Task: estimate the r²SCAN+rVV10 result for (Dy, F) co-doped rutile TiO2 with 1 Dy replacing Ti and 1 F replacing O in 16 formula units (most stable ordering identified (Cm), optimized at zero stress) (remark: not checked against measurements; the rutile cell can't hold a distortion that may lower it).
Answer: ECoN(Dy) 6, max. Dy displacement from ideal site 0.18 angstrom, max. O displacement from ideal site 0.32 angstrom and max. F displacement from ideal site 0.08 angstrom